{"formula": "Al3 cluster adsorbed on monolayer MoTe₂", "case": "lowest flat-lying form", "xc": "r2SCAN+rVV10", "minimum Al–Al distance within the cluster [Å]": 2.62, "shortest distance to a surface Te atom [Å]": 2.75, "qB(cluster) [e]": 0.94, "net Hirshfeld spin moment of the cluster [μ_B]": 0.1, "cluster–support adhesion energy, E_adh (gas-phase cluster fixed in the adsorbed geometry as reference, positive for binding) [eV]": 1.53}